Simulation summary

Q: What does DFT (PBEsol) give for rock-salt SrO with 1 Mg for Sr in 16 formula units (stress-free, space group R3m, pseudocubic axes a ≤ b ≤ c, single domain at 0 K and fixed strain) (remark: the same calculation in r2SCAN+rVV10 missed its lab check)?
A: The orientationally averaged static dielectric constant is 18.5, the εs along a is 18.5, the static κ along the b axis is 18.5 and the static k value in the c direction is 18.5.